PBEsol predicts that NbRu3 (space group I4/mmm) has a spectral reflectance at 589 nm of 68.85 %, a refractive index n (λ = 589 nm) of 3.777, an optical extinction coefficient at a wavelength of 589 nm of 5.068, a refractive index n (λ = 193 nm) of 0.917 and an optical extinction coefficient at a wavelength of 193 nm of 2.754.
Measurements on unstrained PbTe (Fm-3m) find a refractive index of 5.76 (at 8266 nm). WC gives lead monotelluride (PbTe) (space group P63/mmc) (ε_[0001] = -2%, uniaxial) a spectral reflectance at 589 nm of 62.77 %, a refractive index n (λ = 589 nm) of 4.655, an optical extinction coefficient at a wavelength of 589 nm of 4.246, a refractive index n (λ = 193 nm) of 0.523 and an optical extinction coefficient at a wavelength of 193 nm of 1.782.
HSE06 predicts that PbMgSe2 (space group Pmmn) has a spectral reflectance at 589 nm of 35.94 %, a refractive index n (λ = 589 nm) of 3.973, a refractive index n (λ = 193 nm) of 1.682 and an optical extinction coefficient at a wavelength of 193 nm of 1.659.
r2SCAN+rVV10 predicts that In3GaAs3Sb (space group P4/mmm) has a spectral reflectance at 589 nm of 62.90 %, a refractive index n (λ = 589 nm) of 4.602, an optical extinction coefficient at a wavelength of 589 nm of 4.270, a refractive index n (λ = 193 nm) of 1.160 and an optical extinction coefficient at a wavelength of 193 nm of 1.877.
AM05 predicts that LaPt4In (space group Cmmm) has a spectral reflectance at 589 nm of 61.27 %, a refractive index n (λ = 589 nm) of 2.616, an optical extinction coefficient at a wavelength of 589 nm of 3.734, a refractive index n (λ = 193 nm) of 1.667 and an optical extinction coefficient at a wavelength of 193 nm of 1.541.
LAK predicts that Ga3AlNAs3 (space group R3m) has a spectral reflectance at 589 nm of 27.68 %, a refractive index n (λ = 589 nm) of 3.185, an optical extinction coefficient at a wavelength of 589 nm of 0.317, a refractive index n (λ = 193 nm) of 1.756 and an optical extinction coefficient at a wavelength of 193 nm of 2.473.
In experiments on unstrained MgAl2O4 (Fd-3m), the refractive index is 1.72 (mean index). HSE06 gives magnesium aluminium oxide spinel (ε_[111] = +1.5%, uniaxial) a spectral reflectance at 589 nm of 5.832 %, a refractive index n (λ = 589 nm) of 1.637, an optical extinction coefficient at a wavelength of 589 nm of 0.000, a refractive index n (λ = 193 nm) of 1.797 and an optical extinction coefficient at a wavelength of 193 nm of 0.000.
PBEsol predicts that InGa3AsSb3 (space group P3m1) (same cell size and shape as InGa3PSb3) has a spectral reflectance at 589 nm of 44.83 %, a refractive index n (λ = 589 nm) of 4.809, an optical extinction coefficient at a wavelength of 589 nm of 1.058, a refractive index n (λ = 193 nm) of 0.799 and an optical extinction coefficient at a wavelength of 193 nm of 2.335.
As measured, HgTe (F-43m) at ambient pressure has a refractive index of 3.7. vdW-DF2 gives mercury(II) telluride (HgTe) (space group P63/mmc) (P = 4 GPa) a spectral reflectance at 589 nm of 41.78 %, a refractive index n (λ = 589 nm) of 3.305, an optical extinction coefficient at a wavelength of 589 nm of 2.043, a refractive index n (λ = 193 nm) of 1.225 and an optical extinction coefficient at a wavelength of 193 nm of 1.527.
rev-vdW-DF2 gives GaSb3S3Te3 (space group Pm) (ε_[010] = -0.5%, uniaxial) a spectral reflectance at 589 nm of 59.39 %, a refractive index n (λ = 589 nm) of 4.430, an optical extinction coefficient at a wavelength of 589 nm of 3.761, a refractive index n (λ = 193 nm) of 1.306 and an optical extinction coefficient at a wavelength of 193 nm of 1.678.
r2SCAN predicts that In3Al3P5Sb (space group P3m1) has a spectral reflectance at 589 nm of 30.59 %, a refractive index n (λ = 589 nm) of 3.462, an optical extinction coefficient at a wavelength of 589 nm of 0.205, a refractive index n (λ = 193 nm) of 1.351 and an optical extinction coefficient at a wavelength of 193 nm of 2.660.
r2SCAN+rVV10 gives beta-TiPt a spectral reflectance at 589 nm of 36.38 %, a refractive index n (λ = 589 nm) of 1.506, an optical extinction coefficient at a wavelength of 589 nm of 1.786, a refractive index n (λ = 193 nm) of 1.614 and an optical extinction coefficient at a wavelength of 193 nm of 1.902.
r2SCAN gives PdCu (space group R-3m) a spectral reflectance at 589 nm of 65.36 %, a refractive index n (λ = 589 nm) of 2.123, an optical extinction coefficient at a wavelength of 589 nm of 3.842, a refractive index n (λ = 193 nm) of 1.076 and an optical extinction coefficient at a wavelength of 193 nm of 1.639.
PBEsol gives In2AlP3 (space group C2/m) (+2.25% biaxial strain in the (001) plane) a spectral reflectance at 589 nm of 57.79 %, a refractive index n (λ = 589 nm) of 4.256, an optical extinction coefficient at a wavelength of 589 nm of 3.564, a refractive index n (λ = 193 nm) of 0.847 and an optical extinction coefficient at a wavelength of 193 nm of 2.502.
HSE06 gives RbCuSe (space group P63/mmc) a spectral reflectance at 589 nm of 18.30 %, a refractive index n (λ = 589 nm) of 2.455, an optical extinction coefficient at a wavelength of 589 nm of 0.287, a refractive index n (λ = 193 nm) of 2.089 and an optical extinction coefficient at a wavelength of 193 nm of 0.978.
LDA predicts that NbCo3Al2 (space group P4/mmm) has a spectral reflectance at 589 nm of 57.38 %, a refractive index n (λ = 589 nm) of 3.246, an optical extinction coefficient at a wavelength of 589 nm of 3.526, a refractive index n (λ = 193 nm) of 1.637 and an optical extinction coefficient at a wavelength of 193 nm of 2.253.
In experiments on unstrained C (phase not stated), the refractive index is 2.42 (at 589 nm, coordination 4). rev-vdW-DF2 predicts that rhombohedral graphite (C) (space group R-3m) (+1% uniaxial strain along [0001]) has a spectral reflectance at 589 nm of 27.96 %, a refractive index n (λ = 589 nm) of 2.568, an optical extinction coefficient at a wavelength of 589 nm of 1.236, a refractive index n (λ = 193 nm) of 0.942 and an optical extinction coefficient at a wavelength of 193 nm of 0.420.
Experimentally, unstrained Au (fcc, Fm-3m) has a refractive index of 0.179 (at 1000 nm). r2SCAN predicts that Au (space group Fm-3m) (+0.75% biaxial strain in the (111) plane) (remark: doubtful: two programs disagree under PBEsol) has a spectral reflectance at 589 nm of 73.77 %, a refractive index n (λ = 589 nm) of 0.663, an optical extinction coefficient at a wavelength of 589 nm of 2.709 and a refractive index n (λ = 193 nm) of 1.688.
r2SCAN predicts that WMn2Ge (space group P4/mmm) (biaxially strained by +0.75% in the (001) plane) has a spectral reflectance at 589 nm of 63.29 %, a refractive index n (λ = 589 nm) of 4.723, an optical extinction coefficient at a wavelength of 589 nm of 4.325, a refractive index n (λ = 193 nm) of 1.600 and an optical extinction coefficient at a wavelength of 193 nm of 2.968.
r2SCAN predicts that H4Pb2CuO4Br2 (space group P4mm) (same cell size and shape as H4Pb2CuO4Cl2) has a spectral reflectance at 589 nm of 14.00 %, a refractive index n (λ = 589 nm) of 2.196, an optical extinction coefficient at a wavelength of 589 nm of 0.007, a refractive index n (λ = 193 nm) of 2.277 and an optical extinction coefficient at a wavelength of 193 nm of 1.337.
SCAN predicts that Au3Ge (space group Pmmn) has a spectral reflectance at 589 nm of 67.09 %, an optical extinction coefficient at a wavelength of 589 nm of 4.463, a refractive index n (λ = 193 nm) of 1.359 and an optical extinction coefficient at a wavelength of 193 nm of 1.877.
MVS predicts that Zr4FeCo (space group I422) has a spectral reflectance at 589 nm of 61.11 %, a refractive index n (λ = 589 nm) of 3.228, an optical extinction coefficient at a wavelength of 589 nm of 3.915, a refractive index n (λ = 193 nm) of 1.070 and an optical extinction coefficient at a wavelength of 193 nm of 2.331.
SCAN predicts that SrBi2NbO6 (space group R3) has a spectral reflectance at 589 nm of 16.12 %, a refractive index n (λ = 589 nm) of 2.259, an optical extinction coefficient at a wavelength of 589 nm of 0.390, a refractive index n (λ = 193 nm) of 1.885 and an optical extinction coefficient at a wavelength of 193 nm of 1.720.
r2SCAN gives PtNi8 (space group I4/mmm) a spectral reflectance at 589 nm of 69.91 %, a refractive index n (λ = 589 nm) of 2.346, an optical extinction coefficient at a wavelength of 589 nm of 4.471, a refractive index n (λ = 193 nm) of 1.363 and an optical extinction coefficient at a wavelength of 193 nm of 1.936.
MS-PBEl predicts that AsP3 (space group R3m) has a spectral reflectance at 589 nm of 37.87 %, a refractive index n (λ = 589 nm) of 3.838, an optical extinction coefficient at a wavelength of 589 nm of 1.142, a refractive index n (λ = 193 nm) of 1.456 and an optical extinction coefficient at a wavelength of 193 nm of 2.967.
PBEsol predicts that MoSbF6 (space group R-3) has a spectral reflectance at 589 nm of 11.38 %, a refractive index n (λ = 589 nm) of 1.965, an optical extinction coefficient at a wavelength of 589 nm of 0.280, a refractive index n (λ = 193 nm) of 1.480 and an optical extinction coefficient at a wavelength of 193 nm of 0.120.
PBEsol predicts that Cd5HgO6 (space group C2/m) (biaxially strained by -0.8% in the (001) plane) has a spectral reflectance at 589 nm of 24.00 %, a refractive index n (λ = 589 nm) of 2.769, an optical extinction coefficient at a wavelength of 589 nm of 0.606, a refractive index n (λ = 193 nm) of 1.826 and an optical extinction coefficient at a wavelength of 193 nm of 1.262.
r2SCAN predicts that RhAl3 (space group P63/mmc) has a spectral reflectance at 589 nm of 44.03 %, a refractive index n (λ = 589 nm) of 3.812, an optical extinction coefficient at a wavelength of 589 nm of 2.022 and an optical extinction coefficient at a wavelength of 193 nm of 2.844.
rev-vdW-DF2 predicts that TiSnPtSe6 (space group P3m1) has a spectral reflectance at 589 nm of 46.25 %, a refractive index n (λ = 589 nm) of 3.492, an optical extinction coefficient at a wavelength of 589 nm of 2.410, a refractive index n (λ = 193 nm) of 1.366 and an optical extinction coefficient at a wavelength of 193 nm of 2.121.
r2SCAN predicts that InGaAl8As4Bi6 (space group Pm) (same cell size and shape as InGaAl8As4Sb6) has a spectral reflectance at 589 nm of 38.29 %, a refractive index n (λ = 589 nm) of 4.125, an optical extinction coefficient at a wavelength of 589 nm of 0.687, a refractive index n (λ = 193 nm) of 1.038 and an optical extinction coefficient at a wavelength of 193 nm of 2.423.
MS1 gives USb2 (space group P4/nmm) (remark: doubtful: the cells may be in different spin or electronic states, so their differences needn't come from the stated change) a spectral reflectance at 589 nm of 53.36 %, a refractive index n (λ = 589 nm) of 3.498, an optical extinction coefficient at a wavelength of 589 nm of 3.125, a refractive index n (λ = 193 nm) of 1.371 and an optical extinction coefficient at a wavelength of 193 nm of 2.816.
r2SCAN+rVV10 gives TiSe5 (space group Cmcm) (+2.4% biaxial strain in the (010) plane) a spectral reflectance at 589 nm of 44.19 %, a refractive index n (λ = 589 nm) of 2.546, a refractive index n (λ = 193 nm) of 1.105 and an optical extinction coefficient at a wavelength of 193 nm of 1.364.